Computed values

crystal, space group, system, functional, remark, result, lab value
AgInI₄, No. 10, "two-dimensional crystal, 3 monolayers", PBE+D3, -, calculated band gap Eg 0.50 eV, -
Ta₅VN₆, No. 174, -, DFT-r2SCAN, -, ΔEf -1.33 eV/atom, -
(11-20)-oriented Au₆Cu surface, No. 166, 4.4 Å thick layer, DFT-PBE, -, E_vac − EF 4.99 eV, -
3R-MoSSe, -, "two-dimensional crystal, 2 monolayers", r2SCAN+rVV10, doubtful, electron affinity (EA) 4.98 eV, -
TiTaNbO6, C2/m, "neutral Ta vacancy (site 2 of 2), 36-atom cell, from the pure elements", PET-MAD-S 1.6 (machine-learned potential), -, energy of formation 2.60 eV, -
cadmium oxide (CdO), -, "(001) slab, thickness ~7 Å, Cu replacing the outermost Cd atoms", DFT-PBEsol, -, density of states N(E) averaged over approximately EF ± 0.2 eV 0.827 states/eV per atom; near-EF spin polarization -20.47 %; max. atomic spin moment ms 0.326 Bohr magnetons, -
GaAlAsSb, R3m, "neutral Ga-on-Al antisite, 28-atom cell", HSE06@PBE, -, calculated largest eigenvalue gap in the neighborhood of the Fermi level 0.640 eV; calculated occupied-unoccupied gap 0.640 eV, -
MgInAlO₄, No. 160, "lead dopant on an aluminum site, 1 out of 4", DFT-PBEsol, -, calculated largest eigenvalue gap in the neighborhood of the Fermi level 1.145 eV; calculated occupied-unoccupied gap 0.000 eV, -
lithium indium telluride (LiInTe₂), No. 156, "(11-20) surface, 6.8 Å thick layer", DFT-PBEsol, -, E_surf 0.27 J m⁻², -
KSrNbPO₆, No. 216, "scandium dopant on a niobium site, 1 out of 4", DFT-r2SCAN, -, substitution energy -5.00 eV, -
(001)-oriented alpha-lanthanum dicarbide surface, -, 9.8 Å thick layer, PBE+D3(BJ), doubtful: it includes the strain energy of another functional's geometry, E_surf 1.07 J m⁻², -
bcc vanadium, -, "tantalum at a substitutional site, 1 out of 32", DFT-PBE, -, a-axis lattice constant 3.008 Å; average distance from the impurity site to the 8 nearest atoms 2.670 Å; relative change in volume per atom 1.178 %, -
Sn2Ge2TeSe7, -, sheet, DFT-r2SCAN, doubtful, electron affinity (EA) 5.71 eV, -
(11-20)-oriented delta-tungsten mononitride surface, No. 187, 5.7 Å thick layer, r2SCAN+rVV10, -, E_vac − EF 4.70 eV, WN (phase not stated): work function 5 eV
ordered Mg₀.₅Zn₀.₅O, No. 5, "gallium dopant on a zinc site (site 3 of 3), 1 out of 9", DFT-r2SCAN, -, calculated largest eigenvalue gap in the neighborhood of the Fermi level 2.231 eV; calculated occupied-unoccupied gap 0.000 eV, "Mg0.5Zn0.5O (alloy): band gap 4.5 eV (film, metastable solid solution)"
Mo4S3Se5, P3m1, -, PBE+D3(BJ), -, a-axis lattice constant 3.227 Å; unit-cell edge length c 24.98 Å, -